Computed values

Ta3NbRu6 (Amm2, no. 38) by MACE-MPA-0 (machine-learned potential) -> isotropic aggregate V_S 2.053 km/s, Debye characteristic temperature from elastic data 274.5 K
Ag4Cu3Ni2 (C2/m) by EAM (force field) -> isotropic aggregate V_S 1.599 km/s, Debye characteristic temperature from elastic data 221.1 K
La3YTe4O4 (C2, no. 5) by SevenNet-0 (machine-learned potential) -> isotropic aggregate V_S 2.130 km/s, Debye characteristic temperature from elastic data 249.5 K
Ta2AgPd3Cu2 (I4/mmm) by EAM (force field) (remark: doubtful: it relaxed to a cell whose proportions differ from the given one's by over 8%) -> isotropic aggregate V_S 1.411 km/s, Debye characteristic temperature from elastic data 190.6 K
K2TeI2Br2 (Fmmm, no. 69) by DFT (r2SCAN) -> isotropic aggregate V_S 1.192 km/s, Debye characteristic temperature from elastic data 116.3 K
MgNi2Pd2Ag4 (Immm, no. 71) by SevenNet-l3i5 (machine-learned potential) -> isotropic aggregate V_S 1.892 km/s, Debye characteristic temperature from elastic data 253.2 K
CsRbI2Cl12 (R-3m) by AM05 -> isotropic aggregate V_S 0.928 km/s, Debye characteristic temperature from elastic data 96.90 K
Ti6Mo3WRh2 (I4mm, no. 107) by PET-OMat-S (machine-learned potential) -> isotropic aggregate V_S 2.154 km/s, Debye characteristic temperature from elastic data 290.7 K
Nb4VRu (Cmmm, no. 65) by PET-OMAD-S (machine-learned potential) -> isotropic aggregate V_S 2.471 km/s, Debye characteristic temperature from elastic data 328.6 K
VSnGe (P3212, no. 153) by PET-OMat-S (machine-learned potential) -> isotropic aggregate V_S 2.885 km/s, Debye characteristic temperature from elastic data 370.0 K
Zr4TiO5 (C2/m, no. 12) by MACE-MPA-0 (machine-learned potential) -> isotropic aggregate V_S 3.094 km/s, Debye characteristic temperature from elastic data 435.8 K
MgZnGaPN4 (Pc, no. 7) by DFT (r2SCAN) -> isotropic aggregate V_S 4.591 km/s, Debye characteristic temperature from elastic data 688.4 K
Rh4MnNiSe12 (P-1) by MACE-MPA-0 (machine-learned potential) -> isotropic aggregate V_S 2.187 km/s, Debye characteristic temperature from elastic data 270.4 K
MgGaAlSe2STe (P1) by DFT-PBEsol -> isotropic aggregate V_S 2.129 km/s, Debye characteristic temperature from elastic data 238.9 K
Ga3BP4 (Pmm2) by DFT-PBEsol -> isotropic aggregate V_S 4.013 km/s, Debye characteristic temperature from elastic data 508.1 K
Ti2TaNb3Mo10 (Pmmm, no. 47) by MACE-MPA-0 (machine-learned potential) -> isotropic aggregate V_S 2.817 km/s, Debye characteristic temperature from elastic data 371.6 K